According to PET-MAD-S 1.6 (machine-learned potential), Ca4Si6BC (R3) has a bulk modulus of 77 GPa.

According to DFT (PBE), W (Im-3m) has a bulk modulus of 304 GPa. When W (Im-3m) is measured, the bulk modulus is 323 GPa (298 K).

At the SevenNet-0 (machine-learned potential) level, Li4Ag4SO3 (#44) shows a bulk modulus of 49 GPa.

At the MACE-MPA-0+D3(BJ) (machine-learned potential) level, Hf3ZrP4I4 (P3m1) shows a bulk modulus of 29 GPa.

According to DFT (PBE), In3GaAs2Sb2 (#42) has a bulk modulus of 44 GPa.

At the DFT (PBE) level, Zn3CdSSeTe2 (#25) shows a bulk modulus of 48 GPa.

At the SevenNet-l3i5 (machine-learned potential) level, ScZnAlO4 (#74) shows a bulk modulus of 164 GPa.

At the DFT (PBE) level, AlGa2BP4 (#111) shows a bulk modulus of 92 GPa.

According to MACE-MPA-0 (machine-learned potential), Pt3PdBi3Sb5 (#1) has a bulk modulus of 88 GPa.

At the PBE+D3(BJ) level, MgCdCl4 (C2/m) shows a bulk modulus of 21 GPa.

At the MACE-MPA-0 (machine-learned potential) level, B4PN3 (#8) shows a bulk modulus of 242 GPa.

At the PET-OMat-S (machine-learned potential) level, WPtNi (#44) shows a bulk modulus of 269 GPa.